Calculated properties

Mg5Ag5Zn2 [R-3m] was studied in r2SCAN meta-GGA, where its Fermi-level density of states equals 0.29 per eV per atom.

Within r²SCAN+rVV10, monoclinic TlP2 [P2_1/c] is found to have a mean Tl Bader volume of 32.6 Å^3 and a mean P Bader volume of 21.7 Å^3.

monoclinic Mg2PdAu2 [C2/m] was studied in r2SCAN meta-GGA (remark: elastically unstable), where its C46 equals -36.6 GPa.

tetragonal LaRh2GaGe [I4mm] was studied in r2SCAN meta-GGA, where its ⟨ε2^inter⟩ (800–2500 nm) equals 27.

monoclinic Ba2Ni2Ge2N [C2/m] was studied in r2SCAN meta-GGA (remark: metallic, and in good metals electrons carry most of the heat), where its B/G equals 2.35, its longitudinal speed of sound equals 3.81 km s⁻¹, its S-wave velocity VS equals 1.98 km s⁻¹, its mean sound speed equals 2.22 km s⁻¹, its Debye temperature TD equals 237 K and its amorphous limit of the lattice thermal conductivity equals 0.56 W/m·K.

Within r2SCAN meta-GGA, orthorhombic Sc11In9Ga4 [Cmmm] is found to have a partial DOS of Sc 3d states at EF per eV and Sc atom of 0.65, a partial DOS of In 5s states at EF per eV and In atom of 0.019, a partial DOS of In 5p states at EF per eV and In atom of 0.13, a partial DOS of Ga 4s states at EF per eV and Ga atom of 0.011 and a partial DOS of Ga 4p states at EF per eV and Ga atom of 0.16.

orthorhombic SiSeS [Ima2] was studied in r²SCAN+rVV10 shifted to the HSE06 gap, where its direct absorption onset at α = 1 μm⁻¹ equals 3.90 eV, its calculated absorption onset energy minus bandgap equals 0.70 eV, its direct absorption onset at α = 10 μm⁻¹ equals 4.46 eV, its linear absorption coefficient (direct transitions, 589 nm) equals 0.00 per μm and its ideal solar conversion efficiency of a 0.5 micron thick PV cell without phonon-assisted absorption equals 0.3 %.

triclinic RbPa2Br8 [P-1] was studied in r²SCAN+rVV10, where its absolute value of the spin moment μS at the Pa site (SOC included) equals 1.22 μB and its total spin moment M_spin with spin–orbit coupling (SOC) equals 2.82 μB per formula unit.